{"compound": "amorphous InGaZnO4 generated with a cooling rate of 3 K/ps", "system": "O atom (bonded to 2 In, 1 Ga and 1 Zn; 3.58 Å from the defect) at interstitial H (charge -1; as a hydroxyl; nearest metals Ga at 2.2 Å, In at 2.5 Å, Zn at 2.6 Å, Ga at 2.7 Å and Ga at 2.8 Å)", "method": "r²SCAN", "remark": "such values missed their lab check; a learned potential made the glass; it may ionize in a larger cell; metals trap two of the electrons, and in HSE06 such forms are almost never as stable as charge +1; includes a lasting rearrangement of the glass", "¹⁷O QCC (C_Q) [MHz]": 4.41, "EFG asymmetry parameter η": 0.07}